Calculated properties

a freestanding (101)-oriented HfO2 thin film 10 cation layers thick, cut from the ferroelectric orthorhombic Pca2_1 phase (polar axis c, bare) was studied in one-shot HSE06 on r²SCAN+rVV10 orbitals and geometries (remark: not checked against measurements; it may have no barrier to the lower form; only metastable; the k-mesh can miss a band edge), where its electron affinity from the bulk CBM at the positive polar surface equals -0.35 eV.
a freestanding (010)-oriented film of θ-phase Al2O3 (C2/m, 10 cation layers thick) (indexed on a 11.8 × 2.9 × 5.6 Å cell, with 3 H2O taken up on each face per 64 Å² cell) was studied in r²SCAN+rVV10 (remark: not checked against measurements; sensitive to the arrangement of H; the k-mesh can miss a band edge), where its electron affinity measured from the bulk E_C to the mean of the two surface vacuum levels equals 1.83 eV.